hydroxylated monoclinic HfO2(-111), with 2.3 terminal OH and 2.3 bridging OH per nm², reaction O-H* + GeCl4 → O-GeCl3* + HCl (first ligand exchange), 1.31 nm² cell | r²SCAN+rVV10 (remark: other bonds change too) | zero-point contribution to the reaction energy, with reactants and products each at infinite separation -0.10 eV
Cl-terminated Si0.5Ge0.5(100)-(2×1) with one Cl per dimer atom, etch step (*Ge)(*Si)(*SiCl)GeCl + H(g) → (*Ge)(*Si)GeHCl + *SiCl• (H• breaking the Ge-Si dimer bond, from the Ge side), at a site with one Ge that starts bonded to Cl at 2.16, Si at 2.41, Si at 2.47 and Ge at 2.44 Å, whose 2.47 Å bond breaks, 1.22 nm² cell | r²SCAN+rVV10 (remark: one random arrangement of the alloy) | ΔZPE_rxn (separated reactants → product) 0.19 eV